First-principles data

bare W(110) slab, tetrakis(dimethylamido)hafnium adsorbed on a full inhibitor layer of (tert-butyl)(dimethylamino)dimethylsilane (bound by SiMe2(tBu)(NMe2) → SiC8H20N* + ½ H2; 2.0 per nm²), less one molecule per cell,, 10 Pa gas pressure, 1.48 nm² cell by transition-state theory on r2SCAN+rVV10 (remark: not checked against measurements; with estimated vibrations) => base-10 logarithm of the equilibrium fractional coverage of the intact adsorbate at 250 °C, without reactions -7.6
amorphous HfO2 with a surface F density of 6.7 nm⁻², MoCl5 adsorbed on a full inhibitor layer of butanethiol (bound by BuSH + F* → C4H9S* + HF; 4.2 per nm²), less one molecule per cell,, 10 Pa gas pressure, 1.19 nm² cell by transition-state theory on r2SCAN+rVV10 (remark: not checked against measurements; one patch of a glass that a learned potential made; the slab has a lower form; with estimated vibrations) => base-10 logarithm of the equilibrium fractional coverage of the intact adsorbate at 400 °C, without reactions -7.0
bare TiN(100), MoO2Cl2 adsorbed on a full inhibitor layer of butanoic acid (bound by nPrCOOH → C4H7O2* + ½ H2; 5.6 per nm²), 1.78 nm² cell, gas at 10 Pa by transition-state theory on rev-vdW-DF2//r2SCAN+rVV10 (remark: not checked against measurements; the adsorbed precursor is ionized, so this holds only at about one per cell; with estimated vibrations) => base-10 logarithm of the equilibrium fractional coverage of the intact adsorbate at 400 °C, without reactions -8.9
bare Ru(0001) slab, bis(cyclopentadienyl)cobalt adsorbed on a full inhibitor layer of (dimethylamino)trimethylsilane (bound by SiMe3(NMe2) → SiC5H14N* + ½ H2; 1.9 per nm²), less one molecule per cell,, 10 Pa gas pressure, 1.57 nm² cell by transition-state theory on rev-vdW-DF2//r2SCAN+rVV10 (remark: not checked against measurements; with estimated vibrations) => base-10 logarithm of the equilibrium fractional coverage of the intact adsorbate at 250 °C, without reactions -0.4